compound; system; functional; remark; result
hydrogenated amorphous silicon, with 10% H (modelled as H12Si108); reaction Si-H + NH3 → Si-NH2 + H2 of one molecule with one Si-H bond, at one 1.5 Å bond picked as typical, with the attacked Si bonded to H at 1.50, Si at 2.33, Si at 2.35 and Si at 2.48 Å, and the leaving H to 1 Si; transition-state theory on r2SCAN+rVV10; "not checked against measurements; a learned potential made the glass; other bonds change too; the highest of 2 saddles; the molecule is no longer intact at the start; no tunnelling or back reaction"; "log10 of the prefactor in s⁻¹ (including the zero-point term, 25 °C) 15.8; log10 of the rate constant in s⁻¹ (once the molecule is beside the bond, 400 °C) 10.5; log10 of the prefactor in s⁻¹ (including the zero-point term, 400 °C) 14.3; log10 of the rate constant in s⁻¹ (once the molecule is beside the bond, 900 °C) 11.7; log10 of the prefactor in s⁻¹ (including the zero-point term, 900 °C) 13.9"
hydrogenated amorphous carbon (a-C:H) with 36% H (modelled as C96H54); reaction C=C + HBr → C(Br)-CH of one molecule with one C=C bond, at one 1.32 Å bond picked as typical, with the attacked C bonded to 3 C, and the double bond's other C to 3 C at angles of 116° and 126° to the bond; transition-state theory on r2SCAN+rVV10; "not checked against measurements; the glass is a bond-switching model; rough, as the saddle's unstable mode wasn't resolved; no tunnelling or back reaction"; "log10 of the prefactor in s⁻¹ (including the zero-point term, 25 °C) 9.3; log10 of the prefactor in s⁻¹ (including the zero-point term, 400 °C) 10.4; log10 of the prefactor in s⁻¹ (including the zero-point term, 900 °C) 10.7"
a-SiOCN (11 at.% H, Si40O40N18C10H14 supercell); reaction Si-C + H2S → Si-SH + H-C of one molecule with one Si-C bond, for one typical 1.88 Å Si–C bond, with the attacked Si bonded to 2 O, 1 N and 1 C, and the leaving C to 4 Si at 105°, 111° and 122° to the bond; transition-state theory on r2SCAN+rVV10; "not checked against measurements; the glass is a bond-switching model; no tunnelling or back reaction"; log10 of the prefactor in s⁻¹ (including the zero-point term, 900 °C) 12.2
P-doped amorphous SiO2 (PSG) with eight Si atoms for every P atom (simulation cell Si32P4O74); reaction Si-O + CH3OH → Si-OCH3 + H-O of one molecule with one Si-O bond, at a typical Si–O–Si linkage of 162°, breaking bond 1.61 Å, target Si bonded to 4 O, leaving O to 2 Si; transition-state theory on r2SCAN+rVV10; "not checked against measurements; the glass is a bond-switching model; no tunnelling or back reaction"; "log10 of the prefactor in s⁻¹ (including the zero-point term, 25 °C) 12.1; log10 of the rate constant in s⁻¹ (once the molecule is beside the bond, 400 °C) -3.8; log10 of the rate per bond in s⁻¹ (in equilibrium with the gas at 1 bar, 400 °C) -7.8; log10 of the prefactor in s⁻¹ (including the zero-point term, 400 °C) 11.6; log10 of the rate constant in s⁻¹ (once the molecule is beside the bond, 900 °C) 2.5; log10 of the rate per bond in s⁻¹ (in equilibrium with the gas at 1 bar, 900 °C) -2.7"
7 at.% F-doped silica glass (SiOF) modeled as Si36F8O68; reaction Si-O + HBr → Si-Br + H-O of one molecule with one Si-O bond, one site chosen for a low TS energy: bond length 1.62 Å, Si under attack bound to 1 F and 3 O, departing O bound to 2 Si, ∠Si–O–Si = 122°; transition-state theory on r2SCAN+rVV10; "not checked against measurements; the glass is a bond-switching model; rough, as the saddle's unstable mode wasn't resolved; the attacked bond doesn't fully break; no tunnelling or back reaction"; log10 of the prefactor in s⁻¹ (including the zero-point term, 900 °C) 11.4
vitreous GeSe2; reaction Ge-Se + H2S → Ge-SH + H-Se of one molecule with one Ge-Se bond, breaking one 2.4 Å bond, chosen for its low saddle-point energy, between an attacked Ge with 4 Se ligands and a leaving Se linking 2 Ge at an angle of 81°; transition-state theory on r2SCAN+rVV10; "not checked against measurements; a learned potential made the glass; no tunnelling or back reaction"; log10 of the prefactor in s⁻¹ (including the zero-point term, 900 °C) 12.1
vitreous As2Se3; reaction As-As + H2 → As-H + H-As of one molecule with one As-As bond, at one 2.51 Å bond picked for a low transition state and as typical, with the attacked As bonded to 1 Se and 2 As, and the leaving As to 2 Se and 1 As at angles of 89° and 107° to the bond; transition-state theory on r2SCAN+rVV10; "not checked against measurements; a learned potential made the glass; other bonds change too; no tunnelling or back reaction"; log10 of the prefactor in s⁻¹ (including the zero-point term, 900 °C) 11.7
Si30C10O55H30 model of organosilicate glass (SiCOH) with a methyl-to-silicon ratio of 1:3; reaction Si-O + CH3OH → Si-OCH3 + H-O of one molecule with one Si-O bond, at one 1.63 Å bond in a bridge with Si–O–Si angle 151°, chosen for an energetically low product, nearest neighbours 3 O and 1 C for the attacked Si and 2 Si for the leaving O; transition-state theory on r2SCAN+rVV10; "not checked against measurements; the glass is a bond-switching model; no tunnelling or back reaction"; log10 of the prefactor in s⁻¹ (including the zero-point term, 900 °C) 13.5